Simulation summary

Ag5Sn2Se7 [No. 5] was studied in r2SCAN+rVV10, where its plasma frequency equals 1.62 eV, its rms Fermi velocity equals 2.47 ×10⁵ m/s, its resistivity times mean free path equals 50.0 ×10⁻¹⁶ Ω m², its lowest plasma frequency equals 1.24 eV, its highest plasma frequency equals 1.87 eV and its resistivity times mean free path along best axis equals 37.1 ×10⁻¹⁶ Ω m². Ti2VNi12Al [No. 187] was studied in r2SCAN meta-GGA, where its plasma frequency equals 1.60 eV, its rms Fermi velocity equals 2.42 ×10⁵ m/s, its resistivity times mean free path equals 58.5 ×10⁻¹⁶ Ω m², its lowest plasma frequency equals 1.49 eV, its highest plasma frequency equals 1.80 eV and its resistivity times mean free path along best axis equals 41.3 ×10⁻¹⁶ Ω m². Within r2SCAN meta-GGA, Cu2Ag5Au5 [No. 12] is found to have a plasma frequency of 7.26 eV, a rms Fermi velocity of 11.3 ×10⁵ m/s, a resistivity times mean free path of 11.0 ×10⁻¹⁶ Ω m², a lowest plasma frequency of 6.93 eV, a highest plasma frequency of 7.65 eV and a resistivity times mean free path along best axis of 10.1 ×10⁻¹⁶ Ω m². Au4InSn2Bi [No. 139] was studied in r2SCAN meta-GGA, where its plasma frequency equals 8.10 eV, its rms Fermi velocity equals 12.1 ×10⁵ m/s, its resistivity times mean free path equals 9.61 ×10⁻¹⁶ Ω m², its lowest plasma frequency equals 8.09 eV, its highest plasma frequency equals 8.11 eV and its resistivity times mean free path along best axis equals 9.39 ×10⁻¹⁶ Ω m². Within r2SCAN meta-GGA, Ba2LaTeO6 [No. 12] is found to have a plasma frequency of 1.84 eV, a rms Fermi velocity of 2.84 ×10⁵ m/s, a resistivity times mean free path of 43.1 ×10⁻¹⁶ Ω m², a lowest plasma frequency of 1.84 eV, a highest plasma frequency of 1.86 eV and a resistivity times mean free path along best axis of 42.2 ×10⁻¹⁶ Ω m². IrPd2Pt6 [No. 12] was studied in r2SCAN meta-GGA, where its plasma frequency equals 6.18 eV, its rms Fermi velocity equals 3.59 ×10⁵ m/s, its resistivity times mean free path equals 5.29 ×10⁻¹⁶ Ω m², its lowest plasma frequency equals 5.83 eV, its highest plasma frequency equals 6.54 eV and its resistivity times mean free path along best axis equals 4.66 ×10⁻¹⁶ Ω m². Within r2SCAN meta-GGA, Zr3NiRhPtAl3 [No. 174] is found to have a plasma frequency of 3.17 eV, a rms Fermi velocity of 3.64 ×10⁵ m/s, a resistivity times mean free path of 23.5 ×10⁻¹⁶ Ω m², a lowest plasma frequency of 1.15 eV, a highest plasma frequency of 5.25 eV and a resistivity times mean free path along best axis of 9.29 ×10⁻¹⁶ Ω m². Ti3C2 [Fddd] was studied in r2SCAN meta-GGA, where its plasma frequency equals 2.54 eV, its rms Fermi velocity equals 3.04 ×10⁵ m/s, its resistivity times mean free path equals 23.9 ×10⁻¹⁶ Ω m², its lowest plasma frequency equals 2.14 eV, its highest plasma frequency equals 3.09 eV and its resistivity times mean free path along best axis equals 16.7 ×10⁻¹⁶ Ω m². Within r2SCAN meta-GGA, Ba2Pt6GeAs [R-3m] is found to have a plasma frequency of 3.41 eV, a rms Fermi velocity of 4.92 ×10⁵ m/s, a resistivity times mean free path of 22.3 ×10⁻¹⁶ Ω m², a lowest plasma frequency of 2.24 eV, a highest plasma frequency of 3.87 eV and a resistivity times mean free path along best axis of 17.6 ×10⁻¹⁶ Ω m². Within r2SCAN meta-GGA, Sr2Pd2Al [No. 15] is found to have a plasma frequency of 2.52 eV, a rms Fermi velocity of 4.93 ×10⁵ m/s, a resistivity times mean free path of 40.8 ×10⁻¹⁶ Ω m², a lowest plasma frequency of 1.98 eV, a highest plasma frequency of 3.32 eV and a resistivity times mean free path along best axis of 25.2 ×10⁻¹⁶ Ω m². HfPd6Cu5 [Cmmm] was studied in r2SCAN meta-GGA, where its plasma frequency equals 4.64 eV, its rms Fermi velocity equals 5.96 ×10⁵ m/s, its resistivity times mean free path equals 14.7 ×10⁻¹⁶ Ω m², its lowest plasma frequency equals 4.13 eV, its highest plasma frequency equals 4.93 eV and its resistivity times mean free path along best axis equals 13.3 ×10⁻¹⁶ Ω m². Sc2Ir [No. 62] was studied in r2SCAN meta-GGA, where its plasma frequency equals 2.26 eV, its rms Fermi velocity equals 1.74 ×10⁵ m/s, its resistivity times mean free path equals 18.2 ×10⁻¹⁶ Ω m², its lowest plasma frequency equals 2.09 eV, its highest plasma frequency equals 2.47 eV and its resistivity times mean free path along best axis equals 16.0 ×10⁻¹⁶ Ω m². Au2In2Ga [No. 11] was studied in r2SCAN meta-GGA, where its plasma frequency equals 6.42 eV, its rms Fermi velocity equals 10.0 ×10⁵ m/s, its resistivity times mean free path equals 12.4 ×10⁻¹⁶ Ω m², its lowest plasma frequency equals 5.13 eV, its highest plasma frequency equals 7.36 eV and its resistivity times mean free path along best axis equals 9.78 ×10⁻¹⁶ Ω m². Hf4CuGa3 [Pmm2] was studied in r2SCAN meta-GGA, where its plasma frequency equals 3.80 eV, its rms Fermi velocity equals 3.78 ×10⁵ m/s, its resistivity times mean free path equals 13.3 ×10⁻¹⁶ Ω m², its lowest plasma frequency equals 2.73 eV, its highest plasma frequency equals 4.84 eV and its resistivity times mean free path along best axis equals 8.32 ×10⁻¹⁶ Ω m². Ba2Ag3Zn4Sn [No. 115] was studied in r2SCAN meta-GGA, where its plasma frequency equals 3.55 eV, its rms Fermi velocity equals 4.87 ×10⁵ m/s, its resistivity times mean free path equals 21.2 ×10⁻¹⁶ Ω m², its lowest plasma frequency equals 2.56 eV, its highest plasma frequency equals 3.95 eV and its resistivity times mean free path along best axis equals 16.9 ×10⁻¹⁶ Ω m². Y2Au2Sn3 [No. 63] was studied in r2SCAN meta-GGA, where its plasma frequency equals 2.95 eV, its rms Fermi velocity equals 5.12 ×10⁵ m/s, its resistivity times mean free path equals 30.8 ×10⁻¹⁶ Ω m², its lowest plasma frequency equals 2.38 eV, its highest plasma frequency equals 3.21 eV and its resistivity times mean free path along best axis equals 25.9 ×10⁻¹⁶ Ω m². Sc4C2BiS [P-6m2] was studied in r2SCAN meta-GGA, where its plasma frequency equals 3.39 eV, its rms Fermi velocity equals 5.97 ×10⁵ m/s, its resistivity times mean free path equals 33.2 ×10⁻¹⁶ Ω m², its lowest plasma frequency equals 0.92 eV, its highest plasma frequency equals 4.10 eV and its resistivity times mean free path along best axis equals 23.9 ×10⁻¹⁶ Ω m². Nb6NiRu5 [No. 12] was studied in r2SCAN meta-GGA, where its plasma frequency equals 3.23 eV, its rms Fermi velocity equals 3.02 ×10⁵ m/s, its resistivity times mean free path equals 16.1 ×10⁻¹⁶ Ω m², its lowest plasma frequency equals 2.90 eV, its highest plasma frequency equals 3.50 eV and its resistivity times mean free path along best axis equals 13.7 ×10⁻¹⁶ Ω m². Pd5Pt2Cu5 [No. 12] was studied in r2SCAN meta-GGA, where its plasma frequency equals 4.53 eV, its rms Fermi velocity equals 3.95 ×10⁵ m/s, its resistivity times mean free path equals 11.2 ×10⁻¹⁶ Ω m², its lowest plasma frequency equals 3.73 eV, its highest plasma frequency equals 4.93 eV and its resistivity times mean free path along best axis equals 8.80 ×10⁻¹⁶ Ω m². YbZn2(PO4)2 [P-1] was studied in r2SCAN meta-GGA, where its plasma frequency equals 1.18 eV, its rms Fermi velocity equals 1.27 ×10⁵ m/s, its resistivity times mean free path equals 116 ×10⁻¹⁶ Ω m², its lowest plasma frequency equals 1.02 eV, its highest plasma frequency equals 1.29 eV and its resistivity times mean free path along best axis equals 104 ×10⁻¹⁶ Ω m². Ti2CrCoRh2Al2 [No. 115] was studied in r2SCAN meta-GGA, where its plasma frequency equals 0.89 eV, its rms Fermi velocity equals 1.51 ×10⁵ m/s, its resistivity times mean free path equals 107 ×10⁻¹⁶ Ω m², its lowest plasma frequency equals 0.86 eV, its highest plasma frequency equals 0.91 eV and its resistivity times mean free path along best axis equals 102 ×10⁻¹⁶ Ω m². Within r2SCAN meta-GGA, HfCo4Ru [No. 216] is found to have a plasma frequency of 3.25 eV, a rms Fermi velocity of 2.26 ×10⁵ m/s, a resistivity times mean free path of 13.3 ×10⁻¹⁶ Ω m² and a spin polarisation of current of 45 %. Ni8Ge2Si [Immm] was studied in r2SCAN meta-GGA, where its plasma frequency equals 3.70 eV, its rms Fermi velocity equals 3.84 ×10⁵ m/s, its resistivity times mean free path equals 14.4 ×10⁻¹⁶ Ω m², its lowest plasma frequency equals 2.98 eV, its highest plasma frequency equals 4.28 eV and its resistivity times mean free path along best axis equals 10.7 ×10⁻¹⁶ Ω m². Within r2SCAN meta-GGA, CeCo4B4 [P42/nmc] is found to have a plasma frequency of 2.11 eV, a rms Fermi velocity of 2.55 ×10⁵ m/s, a resistivity times mean free path of 31.0 ×10⁻¹⁶ Ω m², a lowest plasma frequency of 1.63 eV, a highest plasma frequency of 2.31 eV and a resistivity times mean free path along best axis of 28.3 ×10⁻¹⁶ Ω m². NbFe4Co [F-43m] was studied in r2SCAN meta-GGA, where its plasma frequency equals 2.83 eV, its rms Fermi velocity equals 1.91 ×10⁵ m/s, its resistivity times mean free path equals 15.1 ×10⁻¹⁶ Ω m² and its spin polarisation of current equals 37 %. Within r2SCAN meta-GGA, ZrPd3In2 [No. 123] is found to have a plasma frequency of 4.64 eV, a rms Fermi velocity of 7.51 ×10⁵ m/s, a resistivity times mean free path of 17.8 ×10⁻¹⁶ Ω m², a lowest plasma frequency of 2.69 eV, a highest plasma frequency of 5.36 eV and a resistivity times mean free path along best axis of 13.4 ×10⁻¹⁶ Ω m². Within r2SCAN meta-GGA, Mg2PtAu [No. 123] is found to have a plasma frequency of 7.29 eV, a rms Fermi velocity of 10.4 ×10⁵ m/s, a resistivity times mean free path of 10.4 ×10⁻¹⁶ Ω m², a lowest plasma frequency of 6.86 eV, a highest plasma frequency of 8.09 eV and a resistivity times mean free path along best axis of 9.62 ×10⁻¹⁶ Ω m². Y4GeN3 [P63/mmc] was studied in r2SCAN meta-GGA, where its plasma frequency equals 3.18 eV, its rms Fermi velocity equals 6.87 ×10⁵ m/s, its resistivity times mean free path equals 34.6 ×10⁻¹⁶ Ω m², its lowest plasma frequency equals 1.30 eV, its highest plasma frequency equals 3.79 eV and its resistivity times mean free path along best axis equals 24.9 ×10⁻¹⁶ Ω m². Within r2SCAN+rVV10, Ba2Ag3SnBi4 [No. 115] is found to have a plasma frequency of 3.84 eV, a rms Fermi velocity of 8.95 ×10⁵ m/s, a resistivity times mean free path of 32.9 ×10⁻¹⁶ Ω m², a lowest plasma frequency of 0.86 eV, a highest plasma frequency of 4.67 eV and a resistivity times mean free path along best axis of 22.8 ×10⁻¹⁶ Ω m². Within r2SCAN meta-GGA, Pd12Bi3Te [No. 123] is found to have a plasma frequency of 3.02 eV, a rms Fermi velocity of 2.83 ×10⁵ m/s, a resistivity times mean free path of 19.0 ×10⁻¹⁶ Ω m², a lowest plasma frequency of 2.46 eV, a highest plasma frequency of 3.27 eV and a resistivity times mean free path along best axis of 16.1 ×10⁻¹⁶ Ω m². Within r2SCAN meta-GGA, La3Cu4Sb4O2 [I4/mmm] is found to have a plasma frequency of 2.78 eV, a rms Fermi velocity of 4.96 ×10⁵ m/s, a resistivity times mean free path of 34.6 ×10⁻¹⁶ Ω m², a lowest plasma frequency of 0.63 eV, a highest plasma frequency of 3.38 eV and a resistivity times mean free path along best axis of 23.8 ×10⁻¹⁶ Ω m². Within r2SCAN meta-GGA, Sc4GeCSb [No. 63] is found to have a plasma frequency of 2.15 eV, a rms Fermi velocity of 2.25 ×10⁵ m/s, a resistivity times mean free path of 26.1 ×10⁻¹⁶ Ω m², a lowest plasma frequency of 2.00 eV, a highest plasma frequency of 2.24 eV and a resistivity times mean free path along best axis of 24.3 ×10⁻¹⁶ Ω m².